We ran r²SCAN on AgRuY<sub>4</sub> (F-43m, cubic) and found that its mean atoms-in-molecules (AIM) charge on Y is 1.12 e, its mean atoms-in-molecules (AIM) charge on Ru is -2.81 e and its mean atoms-in-molecules (AIM) charge on Ag is -1.54 e.
When Ni<sub>2</sub>TaB<sub>2</sub> (Cmc2<sub>1</sub>, orthorhombic) is calculated with r²SCAN, the mean atoms-in-molecules (AIM) charge on Ta is 1.69 e, the mean atoms-in-molecules (AIM) charge on Ni is -0.21 e and the mean atoms-in-molecules (AIM) charge on B is -0.63 e.